When one H2O molecule in a-SiCN:H with 39 at.% H (modeled as Si36N22C28H54) (in the limiting constriction of one cell, whose centre lies 2 Å from the nearest atom of the undistorted network, shortest contact 1.92 Å for H···H) is calculated with transition-state theory on r2SCAN+rVV10 (remark: not checked against measurements; the glass is a bond-switching model; for the intact gas, which may also react with the glass; uncertain by an order of magnitude or more; a real film may be far more permeable), the log10 of that cell's dilute-gas permeability in mol/(m s Pa) at 200 °C is -13.3 and the log10 of that cell's dilute-gas permeability in mol/(m s Pa) at 400 °C is -13.6.

We ran transition-state theory on ωB97M-V//r2SCAN+rVV10 on the etch step (*O)3Si(OH) + HF(g) + H2O(g) → (*O)3SiF + H2O(g) + H2O(g) (HF replacing OH, with H2O as the proton's relay) on amorphous SiO2 with 4.1 OH per nm² (at a site where one Si atom starts bonded to O at 1.60, O at 1.63, O at 1.64, O at 1.64 Å, 1.45 nm² cell) (remark: r2SCAN+rVV10 missed its lab check on barriers; one patch of a glass that a learned potential made; one site of one small amorphous model; the products lie above the transition state; the surface is metastable, as it has a lower form) and found that its log10 of the surface reaction rate constant in s⁻¹ at 25 °C, from the adsorbed state is -0.8, its log10 of the surface reaction rate constant in s⁻¹ at 250 °C, from the adsorbed state is 4.7 and its log10 of the surface reaction rate constant in s⁻¹ at 600 °C, from the adsorbed state is 7.7.

We ran HSE06 hybrid DFT on chlorine at the oxygen position (Cl_O) in hafnon (hafnium orthosilicate) (remark: the host's gap may be too narrow; this method missed its lab check) and found that its (+/-) level relative to the valence band maximum is 5.10 eV and its (+/-) level's depth below the conduction band minimum is 2.11 eV.

When H loss from TaHCl3⁺ to give TaCl3⁺ in the gas phase is calculated with ωB97M-V//ωB97X-D3(BJ) (remark: not checked against measurements), the dissociation energy at 0 K is 3.04 eV.

When Gd,Ti-codoped polar orthorhombic (Pca2_1) ZrO2 with Gd on 6.25% and Ti on 3.12% of the cation sites and compensating vacancies on 1.56% of the O sites (no applied stress, one quasirandom Zr29Gd2TiO63 supercell, single-domain homogeneous reversal, Pbcm-mediated, O crossing from one side of the cation planes to the other) is calculated with r2SCAN+rVV10 (remark: not checked against measurements), the polarization switching barrier is 121.2 meV per formula unit, the energy of the polarization-reversed state with respect to the starting state, for a fixed dopant arrangement is 7.0 meV per formula unit and the ferroelectric polarization Ps along c, half of the total reversal 2P_s is 67.1 μC/cm2.

We ran RPBE on the Σ55 (756)[11-2] symmetric tilt grain boundary in bcc Mo (remark: not checked against measurements) and found that its work of separation is 3.82 J/m2.

We ran PBE0-D3(BJ)//ωB97X-D3(BJ) on gaseous SiH(NEt2) (name: (diethylamido)hydridosilicon) (remark: not checked against measurements) and found that its vertical IE is 8.12 eV and its adiabatic IP is 7.64 eV.

When a bilayer heterojunction with a GaS top layer and a polar CuInP2S6 bottom layer (√3×√3 on 1×1 cells, rotated by 30°, the polar layer strained to fit) is calculated with r2SCAN+rVV10 (remark: not checked against measurements), the biaxial strain in the CuInP2S6 layer is 1.77 %, the magnitude of the electrostatic potential step across a lone CuInP2S6 layer on this lattice is 0.494 V and the biaxial strain in the GaS layer is 0.00 %.

When the third transition state in the aqueous cleavage of the Al-O bond of Al(OH)2(H2O)-OSi(OH)3 (a cluster model of a silicate of Al) by HO2⁻ (keeping its O-O bond) (3 further explicit waters, etchant at 1 mol/L, a path on which the metal first binds the new group; at this point: Al-O breaks) is calculated with B3LYP-D4/C-PCM, the interatomic distance r(Al-O) for the bond to the departing group is 2.648 Å and the magnitude of the imaginary frequency ν‡ is 64 cm⁻¹.

When arsenic at the oxygen position (As_O) in β-gallium(III) oxide (4-fold Ga-coordinated O site, mean distance 2.01 Å, total magnetic moment 0 μB for q = +5 and 1 μB for q = +4) is calculated with DD-r2SCAN (remark: it has rearranged away from the named sites; the same atoms are lower as another defect; one charge is never the lowest (negative U); an unsure charge correction; from an extrapolated curve; such barriers missed their lab check, and real ones can be far lower), the classical electron capture barrier at charge +5 from the configuration coordinate diagram is 0.09 eV and the Marcus barrier for electron capture in charge state +5 is 0.03 eV.

When gaseous Co(O2CH)2⁻ (triplet, rearranged, anion of: bis(formato)cobalt) is calculated with ωB97X-D3(BJ), the Hirshfeld partial charge on cobalt is 0.13 e and the unpaired spin population on cobalt from Hirshfeld analysis is 1.95.

We ran LAK ΔSCF on r2SCAN geometries on a random atom in In2O3 with an amorphous structure (without defects) (remark: not checked against measurements; a learned potential made the glass) and found that its O 1s core-level shift (CLS) from the mean O 1s BE of the defect-free film, maximum across 32 sites is 0.78 eV, its O 1s ΔBE spread (1σ over 32 sites) is 0.34 eV, its O 1s XPS binding-energy shift from the element's average in the defect-free film (mean over the 13 sites 3-fold coordinated by In) is -0.26 eV and its O 1s XPS binding-energy shift from the element's average in the defect-free film (mean over the 19 sites 4-fold coordinated by In) is 0.21 eV.

When the elementary step CH2CCCHCHCHCC* → CH2CCCHCHCH* + C2* on IrAl(110) with mixed Al/Ir termination is calculated with optB88-vdW//rev-vdW-DF2 (remark: the same calculation in rev-vdW-DF2 missed its lab check), the activation energy from the adsorbed reactant is 1.25 eV.

When C_i at the tetragonal MoSi2(110)/Ta-terminated WC-type TaN(0001) coincidence-lattice interface (A = 0.71 nm² per solute, coincidence lattice of 4:9 surface meshes, azimuthal rotation 0.1°, TaN strained by 2.8% and 2.5%) is calculated with DFT (PBEsol) (remark: not checked against measurements; an idealized interface, with no sites tried inside the TaN), the E_seg,min (bulk interstitial reference in MoSi2, negative = bound) is -3.98 eV.

We ran collision theory for hard spheres 5 Å across on the bimolecular gas-phase insertion step SiF2 + MoO2F2 → MoO2(SiF3)F (remark: not checked against measurements; no saddle was found, and the real rate may be far lower; may be far slower at low pressure) and found that its log10 of an upper limit on the rate constant (cm³ molecule⁻¹ s⁻¹) at 100 °C in the high-pressure limit is -9.5, its log10 of an upper limit on the rate constant (cm³ molecule⁻¹ s⁻¹) at 200 °C in the high-pressure limit is -9.4, its log10 of an upper limit on the rate constant (cm³ molecule⁻¹ s⁻¹) at 300 °C in the high-pressure limit is -9.4 and its log10 of an upper limit on the rate constant (cm³ molecule⁻¹ s⁻¹) at 400 °C in the high-pressure limit is -9.4.

When an O atom (bonded to 4 In; 3.49 Å from the defect) at interstitial H (charge -1; as a hydroxyl; nearest metals Zn at 2.3 Å, Zn at 2.6 Å, Zn at 2.6 Å, In at 2.7 Å and Zn at 2.9 Å) in non-crystalline InGaZnO4 formed by cooling at 3 kelvin per picosecond is calculated with HSE06 on r2SCAN geometries (remark: such values missed their lab check; a learned potential made the glass; metals trap two of the electrons, and in HSE06 such forms are almost never as stable as charge +1; includes a lasting rearrangement of the glass), the NQCC C_Q for ¹⁷O is 2.93 MHz.